Calculated properties

formula; symmetry; system; functional; remark; result
In-Zn-O in the amorphous phase (In:Zn at. ratio 1:1); -; "O atom (bonded to 1 In and 3 Zn; 3.68 Å from the defect) at interstitial H (charge +1; as a hydroxyl; nearest metals Zn at 2.2 Å, Zn at 2.3 Å, In at 2.4 Å, Zn at 2.8 Å and In at 2.9 Å)"; r2SCAN meta-GGA; "not checked against measurements; a learned potential made the glass; without the cell's charged background, about 0.2 eV higher per unit of positive charge; with the core hole its sign may differ"; "initial-state O 1s core-level binding energy shift relative to the O average in the defect-free film 0.44 eV; initial-state chemical shift of the O 1s XPS binding energy from the same atom's defect-free value 0.04 eV"
ion-pair production in the gas phase (e + SiOF2 → SiOF⁺ + F⁻ + e); -; -; r2SCAN-D4//ωB97X-D3(BJ); not checked against measurements; reaction threshold energy from thermochemistry at 0 K 12.97 eV
titanium; P63/mmc, No. 194; diffusion of interstitial N, at the highest-energy saddle point for 3D diffusion, N coordinated by 6 Ti; r2SCAN meta-GGA; rough, from a coarse k-mesh; relaxation volume ΔV_rel 6.0 Å³
gas-phase dissociative electron attachment e⁻ + n-C3F7 → C2F5 + CF2⁻; -; parent molecule: heptafluoropropyl radical; PBE0-D3(BJ)//ωB97X-D3(BJ); not checked against measurements; reaction threshold energy from thermochemistry at 0 K 2.10 eV
zinc-blende Si0.5Ge0.5; -; H interstitial defect (H_i), an ordered alloy, charge 0, spin 1/2, about C3v symmetry, nucleus: H with 1 Si at 1.58 Å, part of the defect, 4.33 Å from the atom with the most spin; r2SCAN on HSE06 geometries; "this charge is never the stable one; probably depends on the cell's size; sensitive to the k-mesh"; spin-up minus spin-down electron count in the atom's Voronoi cell 0.030 electrons
Pt(CH3)Cp adsorbed on Si-terminated PtSi(011) (axes b < a < c); -; -; r2SCAN+rVV10//rev-vdW-DF2; "the same calculation in rev-vdW-DF2 missed its lab check; the surface itself rearranges"; E_form (ref. Pt(s), CH4(g), H2(g)) 5.98 eV
SnCl4 adsorbed on TiN(111) terminated by a NH monolayer that continues the N sublattice; -; non-dissociative adsorption, θ = 1.08 nm⁻²; r2SCAN+rVV10; "an idealized termination; at best metastable, as a reacted form is lower in r2SCAN+rVV10"; "q_ads (Bader, net) -1.45 e; adsorbate-induced work function change 3.60 eV"
SiO2 on polar 4H-SiC surfaces; -; "added C atom (bonded to 1 C at 1.30 Å and 2 Si at 1.80 to 1.88 Å; 5.3 Å into the 4H-SiC from the interface at the C face (000-1) of 4H-SiC) at interstitial C (charge +1; spin moment 1 μB; 5.3 Å into the 4H-SiC from the interface at the C face (000-1) of 4H-SiC) in a stack"; HSE06 hybrid DFT; one small model of the interface; ground-state IAO charge of C -0.53 e
α-In2Se3-type Ga2S3 monolayer; -; with -1% biaxial strain applied, after relaxing an initially polar structure, 4-fold metal sites below 6-fold metal sites; r2SCAN+rVV10; not checked against measurements; "in-plane lattice constant 3.557 angstrom; geometric thickness (between the outermost planes of atomic centers) 5.94 angstrom; height of the middle anion above the metals' mean 0.319 Å; 2D electric polarization along the upward surface normal -14.40 pC/m; vacuum-to-vacuum electrostatic potential step (top minus bottom) -1.626 V; mean in-plane 2D stress (positive if tensile) -1.70 N/m"
aqueous-phase reaction between H2O and SnH3(SiH3) forming SiH3(OH) and SnH4; -; un-ionized molecules at 1 M in pure water, without explicit solvation; ωB97M-V/C-PCM//B3LYP-D4; checked against only a few measurements; reaction Gibbs energy ΔrG at 25 °C -63.1 kJ/mol
In-Ga-O in the amorphous phase (In:Ga at. ratio 1:2); -; "In atom (bonded to 5 O; 3.15 Å from the defect) at interstitial H (charge -1; as a hydroxyl; nearest metals Ga at 2.3 Å, Ga at 2.6 Å, Ga at 2.7 Å, In at 2.8 Å and Ga at 3.1 Å)"; LAK on r2SCAN geometries; "such values missed their lab check, which had only other elements; a learned potential made the glass; metals trap two of the electrons, and in HSE06 such forms are almost never as stable as charge +1; includes a lasting rearrangement of the glass; the sign means little, as η is near 1"; ¹¹⁵In nuclear quadrupole coupling constant (C_Q) -170 MHz
beta-silicon nitride; -; Gd substitutional on Si (Gd_Si); r2SCAN with HSE06 band edges; "the host's gap may be too narrow; this method missed its lab check; 4f levels left out"; "ε(1-/0) − Ev 1.41 eV; Ec − ε(1-/0) 4.36 eV"